DFT results

Q: What does r²SCAN on HSE06 geometries give for Fe on Ga's site next to Ge on Ga's site in wurtzite GaN in P63mc (charge 0, spin 2, about C1 symmetry, nucleus: Fe with 4 N at 2.02 to 2.10 Å, part of the defect and with the most spin) (remark: transition-metal guests' couplings missed their lab check; the orbital term is left out, and may be large)?
A: The isotropic ⁵⁷Fe hyperfine coupling constant A_iso is -10.2 MHz and the ⁵⁷Fe dipolar hyperfine parameter A_dip (A∥ = A_iso + 2A_dip) is 5.18 MHz.

Q: What does r²SCAN on HSE06 geometries give for the (Fe_Ga–F_O) defect complex in β-Ga2O3 in C2/m (charge 0, spin 2, on the O site with 3 Ga at a mean 1.91 Å and the Ga site with 6 O at a mean 2.00 Å, about C1 symmetry, nucleus: Fe with 5 O at 1.98 to 2.19 Å and 1 F at 2.26 Å, part of the defect and with the most spin) (remark: transition-metal guests' couplings missed their lab check; the orbital term is left out, and may be large)?
A: The isotropic ⁵⁷Fe hyperfine coupling constant A_iso is -16.1 MHz and the ⁵⁷Fe dipolar hyperfine parameter A_dip (A∥ = A_iso + 2A_dip) is 5.40 MHz.